Computed values

Compound, Symmetry, Method, Result
Ga2InAg8, C2/m, DFT (r2SCAN), D(E_F) 0.27 per eV per atom
ZrNaRb2Cl6, Fm-3m, r2SCAN+rVV10, calculated direct band gap 0.59 eV